Computed values

manganese aluminum silicide (Mn4Al3Si) (space group P4/mmm, tetragonal), +2.25% isotropic strain within the (001) plane by PBEsol+SOC → theoretical band gap 0.0 eV
Y3Ru2In intermetallic (space group P4/mmm, tetragonal), +1% isotropic strain within the (110) plane by HSE06 hybrid DFT → theoretical band gap 0.0 eV